Computed values

Substitutional Li on the Ga site adjacent to substitutional S on the N site in alpha-GaN (charge -1, atom: Li with 3 N at 1.96 to 1.97 Å and 1 S at 2.22 Å, part of the defect) was studied in r2SCAN ΔSCF (remark: such values missed their lab check, which had only other elements), where its ΔE_B(Li 1s) relative to Li_Ga (q = -2) equals 0.52 eV, its initial-state contribution to the Li 1s core-level shift relative to substitutional Li on the Ga site in charge state -2 equals 0.69 eV and its final-state contribution to the Li 1s core-level shift relative to Li on the Ga site in charge state -2 equals -0.17 eV.